At the PET-MAD-S 1.6 (machine-learned potential) level, the (100) Cd5SSe4 surface (I-4m2) (6.4 Å film) shows a surface energy of 0.42 J/m². At the r2SCAN level, a neutral vacant Pd site (Va_Pd) in Hf-Pd compound HfPd3 (Pm-3m) (32-atom cell) shows a mean outward shift of the defect site's first shell of neighbours of -0.033 Å and a largest shift of a host atom of 0.055 Å. According to HSE06, the (010) surface of La5YSb6 (C2/m) (20.4 Å film) has a calculated band gap of 0.00 eV. At the PBEsol level, a K atom occupying a Ca lattice site (K_Ca) in AgCaAsO4 (I-4) (1 in 4) shows a net spin moment of the cell of 0.983 μB and a largest spin moment on one atom of 0.341 μB. At the PET-OMat-S (machine-learned potential) level, the (11-20) Al2InNAs2 surface (P3m1) (7.7 Å film) shows a surface energy of 0.61 J/m². At the r2SCAN level, a Hf atom occupying a La lattice site (Hf_La) (next to 2 S, 1 Sn and 3 Te) in Sn2La6Te3S (P-1) (1 in 18) shows a density of states within about 0.4 eV of the Fermi level of 0.399 states/eV per atom. According to PBEsol, the (100) surface of Hf-Nb-Au compound HfNbAu (P4/nmm) (8.5 Å film) (remark: doubtful: the average over energy may be far from the value at the Fermi level itself, and can even change the other way) has a density of states within about 0.2 eV of the Fermi level of 0.816 states/eV per atom. According to HSE06, the Sr-Ni-In compound SrNiIn (Pnma) has a calculated band gap of 0.00 eV. At the r2SCAN level, the (110) surface of Ba2SrCa (P4mm) (16.9 Å film) shows a density of states within about 0.2 eV of the Fermi level of 1.436 states/eV per atom. According to r2SCAN, the V-Fe-Pt-Pd compound VFePtPd (I-4m2) (remark: doubtful) has a lattice constant a of 3.810 Å and a lattice constant c of 7.754 Å. At the HSE06 level, the (101) MoSi2-type PdTi2 surface (I4/mmm) (14.7 Å film) shows a work function of 3.17 eV. According to HISS, the (100) surface of YNbSi (yttrium niobium silicide) (I4/mmm) (7.9 Å film) has a work function of 3.57 eV. According to optB88-vdW, a neutral S-on-W antisite (S_W) in MoWS2Te2 (P-3m1) (48-atom cell, from the pure elements) (remark: doubtful: it includes the strain energy of another functional's geometry) has a formation energy of 5.39 eV. According to r2SCAN, the (10-11) surface of Ta-Al compound Ta6Al7 (R-3m) (8.7 Å film) has a work function of 3.99 eV. At the SevenNet-l3i5 (machine-learned potential) level, a Si atom occupying a C lattice site (Si_C) (site 1 of 3) in TiHf5C3N3 (P3m1) (1 in 9) shows a substitution energy of 2.47 eV. At the mBEEF level, the (001) IrAsTe surface (P213) (15.4 Å film) shows an electron affinity of 4.83 eV.